Compound & Symmetry & Functional & Remark & Result & experiment \\
\hline
Ag$_3$GaBr$_2$Cl$_4$ & P31m & HSE & - & calculated band gap E$_g$ 3.34 eV & - \\
NaCdSb & F-43m & PBEsol, Reuss's bound at 300 K & - & bulk modulus in the Reuss approximation at room temperature calculated with the PBEsol functional 33 GPa & - \\
cotunnite-type tin dichloride & - & an optimally tuned hybrid (PBE-based, with a spin-orbit correction) & - & calculated smallest vertical gap minus fundamental gap at the optimally tuned hybrid level 0.26 eV & - \\
inverse perovskite lithium strontium hydride & - & r²SCAN & - & theoretical density 2.96 g/cm³; energy above the convex hull of competing phases -23 meV atom⁻¹; E$_{coh}$ 2.68 eV atom⁻¹ & density 2.877 g/cm³ (perovskite, X-ray powder diffraction) \\
VIr$_2$B$_2$ & Cc & r²SCAN, from the Fermi surface & - & direction-averaged plasma frequency 1.89 eV & - \\
LuS$_3$ & Cmcm & r²SCAN+rVV10, for the best-conducting or the mean polarisation & - & first plasmon energy E$_p$ (best-conducting or mean polarisation) 20.30 eV & - \\
BaHgGe$_2$Se$_6$ & C2 & GGA-PBE & - & ΔH$_f$ -0.61 eV atom⁻¹ & - \\
YCd$_2$ & P6/mmm & r²SCAN & the magnetic order is undecided & site magnetic moment (max.) 0.08 μ_B; magnetization 0.02 T; Fermi-level spin polarization magnitude 21 %; energy of the lowest non-ferromagnetic order relative to the ferromagnetic state 1 meV per magnetic atom & - \\